* monoclinic HfO2 (P21/c), Ta on Hf's site next to Zr on Hf's site, charge -1, spin 1, about C1 symmetry, nucleus: Zr with 7 O at 2.06 to 2.29 Å, part of the defect, 3.33 Å from the atom with the most spin: PBEsol on HSE06 geometries (remark: not checked against measurements) quadrupole coupling eQVzz/h of ⁹¹Zr -15.2 MHz
* non-crystalline In2O3, random O atom, without defects: r2SCAN with a full core hole (remark: such values missed their lab check; a learned potential made the glass) centroid of the O K-edge absorption (over 528 to 548 eV, with 1 eV broadening, calibrated to ZnO's measured peak, mean over 56 sites) 538.23 eV, centroid of the O K-edge absorption (over 528 to 548 eV, with 1 eV broadening, calibrated to ZnO's measured peak, lowest of 56 sites) 537.64 eV, centroid of the O K-edge absorption (over 528 to 548 eV, with 1 eV broadening, calibrated to ZnO's measured peak, highest of 56 sites) 538.65 eV, scatter (1σ) of the centroid of the O K-edge absorption (over 56 sites) 0.24 eV, centroid of the O K-edge absorption (over 528 to 548 eV, with 1 eV broadening, calibrated to ZnO's measured peak, mean over the 19 sites where it's bonded to 3 In) 538.24 eV, centroid of the O K-edge absorption (over 528 to 548 eV, with 1 eV broadening, calibrated to ZnO's measured peak, mean over the 37 sites where it's bonded to 4 In) 538.22 eV
* uncoated AlN(10-10) substrate, ordered monolayer of the carboxylic acid C13H26O2 (R-COOH → RCOO* + H*, R = dodecyl, H* on a surface anion): BEEF-vdW on rev-vdW-DF2 geometries (remark: not checked against measurements; a small difference, which magnifies errors) reaction energy per added molecule (on going from 2.59 to 3.24 per nm², negative if favourable) -5.6 eV, reaction energy per added molecule (on going from 3.24 to 4.32 per nm², negative if favourable) -3.1 eV
* beta-Ga2O3, Ca_Ga defect, charge +1, spin 1, on the Ga site with 6 O at a mean 2.00 Å, about C1 symmetry, nucleus: Ga with 4 O at 1.81 to 1.88 Å, 3.59 Å from the atom with the most spin: hybrid DFT (HSE06) (remark: the sign means little, as η is near 1) quadrupole coupling eQVzz/h of ⁶⁹Ga -32.2 MHz, field-gradient asymmetry η 0.91
* quartz (SiO2) (P3221, #154), nearest-neighbor O_i–Zr_Si pair, overall spin moment 2 μB when the defect charge is +2, 1 μB when it is +1: DFT (r2SCAN) (remark: it has rearranged away from the named sites) mass-weighted displacement ΔQ between the charge states (+2/+1) 7.99 amu^½ Å, largest displacement of an atom between the charge states (+2/+1) 1.07 Å
* gaseous MeNH2, name: methylamine: G0W0@ωB97X-D3(BJ)//ωB97X-D3(BJ) binding energy of occupied level 1 (counted from the highest, with levels of like energy grouped) 9.8 eV, binding energy of occupied level 2 (counted from the highest, with levels of like energy grouped) 13.6 eV, binding energy of occupied level 3 (counted from the highest, with levels of like energy grouped) 14.5 eV, binding energy of occupied level 4 (counted from the highest, with levels of like energy grouped) 15.5 eV, binding energy of occupied level 5 (counted from the highest, with levels of like energy grouped) 17.2 eV
* cubic BAs (F-43m), interstitial Si, neutral, 1e20 defects/cm³: r2SCAN + T-matrix and Boltzmann transport (remark: this method missed its lab check; its structure depends on the supercell's size) lattice thermal conductivity at 200 K 106 W/(m K), lattice thermal conductivity at 400 K 78.9 W/(m K), lattice thermal conductivity at 600 K 66.8 W/(m K)
* hafnon (HfSiO4), nearest-neighbor Y_Hf–Si_Hf pair, charge -2, spin 1/2, about C1 symmetry, nucleus: O with 2 Si at 1.65 to 1.74 Å and 1 Y at 2.32 Å, 1.74 Å from the atom with the most spin: hybrid DFT (HSE06) net p spin on the atom (in its PAW sphere) 0.032 electrons
* rearranged form of amorphous InGaZnO4 with OH, then modified (OH replaced by F: 6.9 per nm²), recoil ejection of GaF from the surface, kick along the outward normal to the group GaF as a whole with ligands that it shared with its neighbours, which has 3 Ga-O, 1 Ga-F and 1 F-In bonds to the surface and whose Ga lies 1.70 Å below the highest atom, 1.16 nm² cell at 0 K: DFT (r2SCAN) (remark: not checked against measurements; a learned potential made the glass) frozen-atom removal energy (to take neutral GaF far away with every atom frozen) 9.38 eV
* cubic WN (Pm-3m, #221), Sc impurity, rich limits from the elemental reference phases or the onset of spontaneous vacancy formation, neglecting secondary compound phases: optB86b-vdW on r2SCAN geometries (remark: not checked against measurements; this route is in doubt) equilibrium activation energy of diffusion as an interstitial, from its most stable site (W-rich) 7.22 eV, equilibrium activation energy of diffusion as an interstitial, from its most stable site (N-rich) 7.22 eV
* aqueous Al–N cleavage intermediate of AlCl2(H2O)-NHAl(OH)2(H2O) (cluster model for AlN) with HCl as the attacking reagent, 3 further explicit waters, etchant at 1 mol/L, its parts already together, a path on which the metal first binds the new group; at this point: with the bond whole and a new group other than water on the metal: ωB97M-V/SMD//B3LYP-D4 Al-N Wiberg bond order (bond to the leaving group) 0.44, intrinsic atomic orbital charge on the central Al 1.09 e, intrinsic atomic orbital charge on the leaving N -1.03 e
* GaN (P63mc) with Sn on 2.78% of the N sites (1.2×10²¹ cm⁻³), periodic array of neutral dopants, at the undoped r2SCAN lattice, no spin-orbit coupling: TASK on r2SCAN geometries (remark: not checked against measurements; one dopant per cell can't show mixed charge states) number of free carriers per dopant in the host's bands 0.00